Computed values

1. Li₇Pt₂ (space group P-3m1): r2SCAN E_f -0.38 eV atom⁻¹
2. CuAu-ordered Ga2SbAs (space group P-4m2): r2SCAN magnetization M 0.00 μB/atom